With r2SCAN with HSE06's shift, we obtain for a-SnO₂-In₂O₃-Ga₂O₃-ZnO (molar ratio 44:20:13.3:22.7) (remark: a learned potential made the glass) an index of refraction (n) for 633 nm light of 2.061.

With r2SCAN with HSE06's shift, we obtain for amorphous In33Al29Sn22Zn16 oxide (remark: a learned potential made the glass) an index of refraction (n) for 633 nm light of 1.961.

With r2SCAN with HSE06's shift, we obtain for Zn20.2Ga17.2Si5.6O57.1 glass (remark: a learned potential made the glass) an index of refraction (n) for 633 nm light of 1.854.

Calculations on Sn21.4Zn14.5Zr2.3O61.8 glass with r2SCAN with HSE06's shift (remark: a learned potential made the glass) yield an index of refraction (n) for 633 nm light of 2.081.

Calculations on Zn26.8Ga18.6O54.6 glass with r2SCAN with HSE06's shift (remark: a learned potential made the glass) yield an index of refraction (n) for 633 nm light of 1.946.

Calculations on amorphous Al65La21B14 oxynitride with 42% N with r2SCAN with HSE06's shift (remark: a learned potential made the glass) yield an index of refraction (n) for 633 nm light of 1.936.

Calculations on Sn18.8Zn14.9Zr4.6O61.7 glass with r2SCAN with HSE06's shift (remark: a learned potential made the glass) yield an index of refraction (n) for 633 nm light of 2.070.

With r2SCAN with HSE06's shift, we obtain for In22.8Mg10.6Si7.3O59.3 glass (remark: a learned potential made the glass) an index of refraction (n) for 633 nm light of 1.890.

With r2SCAN with HSE06's shift, we obtain for Zn29.9In9.2Ga6.9O54 glass (remark: a learned potential made the glass) an index of refraction (n) for 633 nm light of 2.072.

Calculations on SiCN:H glass (34 at.% Si, 28 at.% C, 29 at.% N and 9 at.% H, density 2.686 g/cm³) with r2SCAN with HSE06's shift (remark: a learned potential made the glass; this method failed a lab check: refractive index) yield an index of refraction (n) for 633 nm light of 2.498.

Calculations on amorphous B52Si37H11 at 2.140 g/cm³ with r2SCAN with HSE06's shift (remark: a learned potential made the glass; this method failed a lab check: refractive index) yield an index of refraction (n) for 633 nm light of 3.719.

With r2SCAN with HSE06's shift, we obtain for Sn21.9Zn13.8Ga2.7O61.6 glass (remark: a learned potential made the glass) an index of refraction (n) for 633 nm light of 2.069.

Calculations on amorphous In77Zn10Al8Ga5 oxide with r2SCAN with HSE06's shift (remark: a learned potential made the glass) yield an index of refraction (n) for 633 nm light of 2.092.

Calculations on amorphous Sn64In31Ga5 oxide with r2SCAN with HSE06's shift (remark: a learned potential made the glass) yield an index of refraction (n) for 633 nm light of 2.085.

Calculations on a-SiO₂-La₂O₃-BaO-K₂O (molar ratio 82:6:8.7:3.3) with r2SCAN with HSE06's shift (remark: a learned potential made the glass) yield an index of refraction (n) for 633 nm light of 1.588.

Calculations on SiN:H glass (52 at.% Si, 7 at.% N and 41 at.% H, density 2.156 g/cm³) with r2SCAN with HSE06's shift (remark: a learned potential made the glass; this method failed a lab check: refractive index) yield an index of refraction (n) for 633 nm light of 3.195.